DFT results

orthorhombic Cs4Mg2Pb2AsP3 [#42] | hybrid DFT (HSE06) (remark: doubtful: it includes the strain energy of another functional's geometry) | energy of mixing from Cs2MgPbP2 and Cs2MgPbAs2 in the P-4m2 structure 1.835 meV/atom
orthorhombic Cs2MgPbAsP [#25] | WC (remark: doubtful: it includes the strain energy of another functional's geometry) | energy of mixing from Cs2MgPbP2 and Cs2MgPbAs2 in the P-4m2 structure 1.986 meV/atom